First-principles data

formula  space group  case  measured  method  remark  result
Cd3HgTe4  Cm  -  Cd0.75Hg0.25Te (alloy, F-43m): optical gap 1.03 eV (film, electrodeposited, annealed at 300 C, optical absorption)  PBE  -  calculated minimum direct band gap 0.333 eV
Mg<sub>3</sub>Cd<sub>4</sub>HgTe<sub>8</sub>  Pm  -  -  HSE06@PBE  -  calculated E<sub>g</sub> 1.74 eV
CsRbPdIBr5  Imm2  +4.5% shear strain between [010] and [100]  -  HSE06@PBE  -  calculated minimum direct band gap 1.097 eV
Pt4PdNi3Si8  Pm  -  -  LDA  -  atomic volume 13.5 Å^3/atom
6H-silicon carbide  -  initialized in the P63mc phase  shear modulus 183 GPa (α (mainly 6H), ceramic, pressureless sintered with B, residual graphite, density 3.163 g/cm3, ultrasonic wave speeds), Young's modulus 450 GPa (α (6H)), C11 500 GPa (6H, single crystal, 298 K, mixed polytype specimen, predominantly 6H), C12 92 GPa (6H, single crystal, 298 K, mixed polytype specimen, predominantly 6H), C13 52 GPa (6H), C33 564 GPa (6H, 300 K, ultrasonic resonance)  Tersoff (force field)  -  polycrystalline shear modulus in the Voigt-Reuss-Hill approximation 190.5 GPa; E<sub>VRH</sub> 452.4 GPa; C<sub>11</sub> 506.4 GPa; C<sub>12</sub> 122.2 GPa; C<sub>13</sub> 94.45 GPa; C<sub>33</sub> 534.4 GPa
WNbSe<sub>4</sub>  P-6m2  -  -  LDA  doubtful: it includes the strain energy of another functional's geometry  heat of formation -0.72 eV per atom
AlBP<sub>2</sub>  Amm2  -  -  rev-vdW-DF2  doubtful  unit-cell edge length b 6.861 angstrom
CuPt-ordered InGaP2  R3m  at 4.5 GPa  -  RPBE+D3  -  lowest ω<sub>opt</sub>(Γ) (< 0 if imaginary) 53.71 cm^-1